{"compound": "a shorted capacitor of polar (Pca21) Hf0.5Zr0.5O2 (111) between Cr(111) electrodes", "system": "6 cation planes thick, ordered alloy, bcc Cr strained to fit the film, abrupt single-domain model, polarization counted from cubic fluorite, at the interface that the polarization points toward", "method": "r2SCAN+rVV10", "remark": "not checked against measurements; the electrode is strained by up to 6.0%", "2D density of O(film)···Cr(electrode) close contacts [per nm²]": 8.8, "smallest interatomic separation between film-side O and electrode-side Cr [Å]": 1.84, "avg. contact length, film O to electrode Cr [Å]": 1.97, "2D density of Hf(film)···Cr(electrode) close contacts [per nm²]": 17.7, "smallest interatomic separation between film-side Hf and electrode-side Cr [Å]": 2.76, "avg. contact length, film Hf to electrode Cr [Å]": 3.33}
{"compound": "gaseous HNSi", "system": "name: iminosilylene", "method": "ωB97X-D3(BJ)", "q_Hirshfeld(Si) [e]": 0.29, "Hirshfeld group charge of NH [e]": -0.29}
{"compound": "pristine Mo(110)", "system": "surface Mo atom (bonded to 10 Mo, and to Zn of the adsorbate; level with the adsorbate-free surface's top heavy atom; one of 4 alike) beside the adsorbed product of the step ZnEt* → Zn* + Et* (earlier: ZnEt2 dissociates at its bond to Et), surface coverage 0.89 nm⁻²", "method": "r2SCAN ΔSCF on r2SCAN+rVV10 geometries", "remark": "its lab check passed, but had no case like this; the product may have lower forms", "Mo 3d5/2 BE (vs. EF, one-point calibration to experiment) [eV]": 227.58, "Mo 3d5/2 binding energy shift relative to the substrate peak [eV]": -0.31, "Mo 3d5/2 XPS shift due to initial-state effects, measured from the substrate's own peak [eV]": -0.22, "ΔBE_final(Mo 3d5/2) vs. substrate peak [eV]": -0.09}
{"compound": "bare Cu(111)", "system": "reaction Ru(EtCp)2 → C14H17Ru* + H* (by C-H scission; Ru(EtCp)2 = bis(ethylcyclopentadienyl)ruthenium) at a full inhibitor layer of benzenethiol (bound by PhSH → C6H5S* + ½ H2; 5.4 per nm²), less one molecule per cell,, 1.48 nm² cell", "method": "rev-vdW-DF2//r2SCAN+rVV10", "remark": "not checked against measurements; the inhibitors move aside, over an unknown barrier", "reaction energy before product desorption, relative to the separated reactants [eV]": 2.26}
{"compound": "the gas-phase dissociative ionization e⁻ + WO2(NMe2)2 → WO2(NMe2)⁺ + NMe2 + 2 e⁻", "method": "r2SCAN-D4//ωB97X-D3(BJ)", "remark": "not checked against measurements", "thermodynamic threshold energy at 0 K [eV]": 11.73}
{"compound": "H₃PO₄-assisted Si-O hydrolysis step in aqueous etching of SiO₂ (modeled by the SiF₃-OSiH₃ cluster)", "system": "3 additional explicit H₂O, etchant at 1 mol L⁻¹, associative reaction path", "method": "LC-ωPBE-D3(BJ)/SMD//B3LYP-D4", "remark": "this method missed its lab check", "free energy of the pre-reaction complex with respect to the isolated reactants at 25 °C [kJ mol⁻¹]": 19.9, "relative Gibbs energy of TS1 (Si-O formation, 25 °C, separated reactants taken as zero) [kJ mol⁻¹]": 41.3, "Gibbs free energy at 25 °C of adduct intermediate Int1 referenced to the infinitely separated reactants [kJ mol⁻¹]": 13.0, "relative free energy at 25 °C of the adduct formed as the second intermediate, with the sum of the isolated reactants set to zero [kJ mol⁻¹]": 23.5, "free energy of adduct intermediate IM3 with respect to the isolated reactants at 25 °C [kJ mol⁻¹]": 24.7, "ΔG(TS4) vs. separated reactants (Si–O cleavage, 25 °C) [kJ mol⁻¹]": 50.2}
{"compound": "bixbyite In2O3", "space_group": "Ia-3", "system": "W on In's site, C2-symmetric In site, charge +3", "method": "r2SCAN", "W displacement from the ideal lattice site [Å]": 0.04}
{"compound": "gaseous MoHF5", "system": "name: pentafluorohydridomolybdenum", "method": "binary-encounter-Bethe (BEB) theory on Hartree-Fock orbitals with an ωB97M-V threshold", "remark": "not checked against measurements; Hartree-Fock's electronic state may differ from DFT's", "total electron-impact ionization cross section Q_ion(200 eV) [Å²]": 7.78, "total electron-impact ionization cross section Q_ion(500 eV) [Å²]": 5.28, "total electron-impact ionization cross section Q_ion(1000 eV) [Å²]": 3.40}
{"compound": "Si3H8 adsorbed on hydroxylated α-Al2O3(0001), with 15.3 bridging OH per nm²", "system": "coverage 0.73 per nm², intact", "method": "ωB97M-V//r2SCAN+rVV10", "remark": "not checked against measurements", "adsorption energy E_ads (negative = exothermic) [eV]": -0.54}
{"compound": "α-cristobalite SiO₂(101) with a surface Si–CH₃ density of 4.9 nm⁻²", "system": "Cl atom (bonded to Al) of intact adsorbed AlMe2Cl, surface coverage 0.61 nm⁻²", "method": "HSE06 ΔSCF on r2SCAN+rVV10 geometries", "remark": "not checked against measurements", "core-level Cl 2p3/2 binding-energy shift (relative to Cl bonded to Al in gaseous AlMe2Cl) [eV]": -2.06}
{"compound": "GaP (gallium(III) phosphide)", "system": "phosphorus-on-gallium antisite (P(Ga)), lowest formation energy configuration for each q", "method": "r2SCAN", "remark": "not checked against measurements", "one third of the trace of the isotropic elastic dipole tensor, Tr(P)/3, in the +2 charge state with the Fermi energy at the valence-band edge (positive if the defect expands the lattice) [eV]": -0.6}
{"compound": "Li2AuBi", "space_group": "F-43m", "system": "r2SCAN structure", "method": "r2SCAN + Boltzmann transport with a constant mean free path", "remark": "this method missed its lab check; the lattice has imaginary phonons at 295 K in one or more functionals; the bands' parts of the mean Hall coefficient nearly cancel, so unequal scattering could change even its sign", "initial slope dρ_H/dB of the ordinary Hall resistivity at 295 K (negative if electron-like) [×10⁻¹⁰ m³/C]": -7.92}